formula & system & method & remark & result \\
\hline
(V_S + 2H) defect near the interface of amorphous HfO$_{2}$ with a WS$_{2}$ monolayer & 1.5 Å into the monolayer WS2 from interface 1 & HSE06+D3(BJ) & one site in one model; the passivant doesn't stay bonded at the defect; its depth differs with its charge; this method missed its lab check & isotropic part of the 183W hyperfine tensor at the atom with the largest spin, charge state +1 -8.8 MHz \\
V_Se+O near the a-Al$_{2}$O$_{3}$/1L-WSe$_{2}$ interface & 1.6 Å into the monolayer WSe2 from interface 1 & HSE06+D3(BJ) & one site in one model; this method missed its lab check & isotropic part of the 183W hyperfine tensor at the atom with the largest spin, charge state -1 18.1 MHz \\